[r2SCAN] Na₂InGaSe₄ in I4̄: lowest optical-branch frequency at the BZ center (negative for an imaginary mode) = 54.52 1/cm, relative permittivity εr (electronic contribution, averaged over directions) = 4.899, long-wavelength refractive index n∞ averaged over polarisation directions = 2.213, Δn (ne − no) = 0.027
[EAM (force field)] PtAg3 in Pm-3m, +1% uniaxial strain along [111]: lowest optical-branch frequency at the BZ center (negative for an imaginary mode) = 98.82 1/cm
[SevenNet-l3i5 (machine-learned potential)] ZrGeO4 in Cmmm: lowest optical-branch frequency at the BZ center (negative for an imaginary mode) = 139.4 1/cm
[PET-MAD-S 1.6 (machine-learned potential)] Ru₂Al₃ in I4/mmm, (110) biaxial strain, ε = -1.5%: lowest optical-branch frequency at the BZ center (negative for an imaginary mode) = 148.8 1/cm
[r2SCAN+rVV10] TiZrTaSe₆ in P3m1, (0001) biaxial strain, ε = +1.5%: lowest optical-branch frequency at the BZ center (negative for an imaginary mode) = 21.35 1/cm
[r2SCAN] Sr₄HfGe₃O₁₂ in P1̄: lowest optical-branch frequency at the BZ center (negative for an imaginary mode) = 58.63 1/cm, relative permittivity εr (electronic contribution, averaged over directions) = 4.093, long-wavelength refractive index n∞ averaged over polarisation directions = 2.023
[r2SCAN] Rh3PtAl4 in Pmmm, at 1.5 GPa: lowest optical-branch frequency at the BZ center (negative for an imaginary mode) = 98.10 1/cm
[PET-OMat-S (machine-learned potential)] Al₃As₂Sb in I4̄m2: lowest optical-branch frequency at the BZ center (negative for an imaginary mode) = 69.95 1/cm
[SevenNet-0 (machine-learned potential)] ZrAuRh in I4mm: lowest optical-branch frequency at the BZ center (negative for an imaginary mode) = 88.47 1/cm
[HSE06] Ca₂SF₂ in P3̄m1: lowest optical-branch frequency at the BZ center (negative for an imaginary mode) = 154.6 1/cm
[PET-MAD-S 1.6 (machine-learned potential)] Nb₂Pd in Fmmm, (100) biaxial strain, ε = -1%: lowest optical-branch frequency at the BZ center (negative for an imaginary mode) = 88.15 1/cm
[PBEsol] Ba2MgBi2 in Cmc21: lowest optical-branch frequency at the BZ center (negative for an imaginary mode) = 40.18 1/cm, κl,avg (300 K) = 1.304 W m⁻¹ K⁻¹, average lattice thermal conductivity of the isotopically pure crystal at room temperature = 1.309 W m⁻¹ K⁻¹